## amorphous InGaZnO4 with a surface OH density of 6.9 nm⁻², band of the symmetric C-H stretch of CH3 bonded to Sn (2 modes per cell) at the reacting site after the step O-SnMe3* + H2O → O-SnMe2(OH)* + CH4 (earlier: SnMe4 binds at O-H and loses Me as CH4), slab model with a cell area of 1.2 nm²
r²SCAN+rVV10 results
remark: not checked against measurements; one small patch, and a learned potential made the glass; the product may have lower forms
absolute IR intensity A per cell (E-field perpendicular to the surface): 3.3 km/mol

## β-phase Si3N4 (0001) surface with areal densities of 6.0 NH2/nm² and 6.0 NH/nm², band of the Si-N stretch of NH2 bonded to Hf and Si (the lower in wavenumber of 2 such; 2 modes per cell) at the reacting site before the step N-HfCl2(NH2)* + NH3 → N-HfCl(NH2)2* + HCl (earlier: HfCl4 binds at N-H and loses Cl as HCl, then NH3 replaces the grafted group's Cl with NH2, releasing HCl), slab model with a cell area of 1.5 nm²
rev-vdW-DF2 results
remark: not checked against measurements; less sure, as it couples to atoms that were held
absolute IR intensity A per cell (E-field perpendicular to the surface): 1.9 km/mol

## α-cristobalite SiO2(101) with a single-silanol density of 4.9 nm⁻², band of the skeletal bend at CH bonded to two C and Ru (mixed with the Ru-C stretch of C bonded to O and Ru; skeletal bend at Ru bonded to six C and O; the lower in wavenumber of 2 such; one mode per cell) at the reacting site after the step Ru(chd)(CO)3 → Ru(chd)(CO)2* + CO (chd = 1,3-cyclohexadiene), slab model with a cell area of 1.6 nm²
DFT (PBEsol) results
remark: not checked against measurements; the product may have lower forms
absolute IR intensity A per cell (E-field perpendicular to the surface): 0.1 km/mol

## uncovered (110) face of molybdenum, band of the antisymmetric deformation of CH3 bonded to Pt (mixed with the antisymmetric deformation of CH3 bonded to two Mo and Pt; 2 modes per cell) at the reacting site after the step Pt(MeCp)Me3 → Pt(MeCp)Me2* + Me*, slab model with a cell area of 1.1 nm²
rev-vdW-DF2 results
remark: not checked against measurements; other bonds also changed, which the equation doesn't show; the product may have lower forms
absolute IR intensity A per cell (E-field perpendicular to the surface): 0.2 km/mol

## hydroxylated α-Al2O3(0001) surface with 15.3 bridging OH groups per nm², band of the bend of OH bonded to two Al (the highest in wavenumber of 3 such; one mode per cell) at the reacting site after the step O-H* + (O)2MoF4* → (O)3MoF3* + HF (earlier: MoF6 binds at O-H and loses F as HF, then the grafted group loses F as HF to another O-H), slab model with a cell area of 1.4 nm²
DFT (PBEsol) results
remark: not checked against measurements; the product may have lower forms
absolute IR intensity A per cell (E-field perpendicular to the surface): 6.0 km/mol

## uncovered (0001) face of ruthenium, band of the antisymmetric C-H stretch of CH3 bonded to N (the 2nd highest in wavenumber of 3 such; 7 modes per cell) at the reacting site after the step Ta(NMe2)5 → Ta(NMe2)4* + NMe2*, slab model with a cell area of 1.0 nm²
rev-vdW-DF2 results
remark: not checked against measurements; the product may have lower forms
absolute IR intensity A per cell (E-field perpendicular to the surface): 26 km/mol

## amorphous HfO2 with a surface OH density of 6.7 nm⁻², band of the bend of OH bonded to two Hf (mixed with the antisymmetric Hf-O stretch of O bonded to two Hf; the 4th highest in wavenumber of 5 such; one mode per cell) at the reacting site before the step O-HfCl3* + H2O → O-HfCl2(OH)* + HCl (earlier: HfCl4 binds at O-H and loses Cl as HCl), slab model with a cell area of 1.2 nm²
rev-vdW-DF2 results
remark: not checked against measurements; one small patch, and a learned potential made the glass
absolute IR intensity A per cell (E-field perpendicular to the surface): 44 km/mol

## Ir(111) with 0.25 ML of O in fcc hollows, (2×2), band of the C-H stretch of CH2 bonded to two C (the highest in wavenumber of 3 such; 2 modes per cell) at the reacting site after the step Ru(EtCp)2 → C14H17Ru* + H* (Ru(EtCp)2 dissociates at a C-H bond of an ethyl's CH3), slab model with a cell area of 1.0 nm²
rev-vdW-DF2 results
remark: not checked against measurements; the product may have lower forms
absolute IR intensity A per cell (E-field perpendicular to the surface): 0.0 km/mol

## (111)-oriented silicon with hydrogen surface termination outside the reaction site, band of the scissor of SiH2 bonded to two Si (one mode per cell) at the reacting site after the step Si2H6(g) → Si2H5* + H* (at two neighbouring top atoms (bare Si and bare Si)), slab model with a cell area of 1.2 nm²
DFT (PBEsol) results
remark: not checked against measurements; the product may have lower forms; rough, from few k-points
IR intensity per cell summed over both in-plane directions: 17 km/mol

## Ge(100)-(2×1):H,OH (one of each per dimer, OH at the same end of every dimer in a row), band of the bend of OH bonded to Ge (4 modes per cell) at the reacting site before the step O-H* + SiMe3(NMe2) → O-SiMe3* + HNMe2, slab model with a cell area of 1.3 nm²
r²SCAN+rVV10 results
remark: not checked against measurements
absolute IR intensity A per cell (E-field perpendicular to the surface): 140 km/mol